First-principles data

With DFT-LDA, we obtain for AgIn3P2Se2 (space group P-4m2) an E_form of -0.28 eV per atom. With r²SCAN, we obtain for Ti2TaW3 (space group #156) a near-Fermi-level density of states (DOS, window half-width ≈ 0.2 eV) of 0.964 states/eV per atom, a direction-averaged Drude plasma frequency of 5.006 eV, an ab-plane unscreened plasma frequency of 4.923 eV, a ħω_p,c of 5.166 eV, an orientation-averaged ρλ product of 8.882 10⁻¹⁶ Ω m² and a basal-plane ρλ of 8.762 10⁻¹⁶ Ω m². Calculations on Na2InAsI6 (space group #146) with GGA-PBEsol (remark: without LO-TO splitting) yield a maximum zone-center phonon frequency (no LO-TO splitting) of 156 cm^-1. Calculations on ordered Sn0.4Si0.6 (space group #8) (keeping the Ge2Si3 lattice) with PET-OMat-S (machine-learned potential) (remark: without LO-TO splitting) yield a maximum zone-center phonon frequency (no LO-TO splitting) of 574 cm^-1.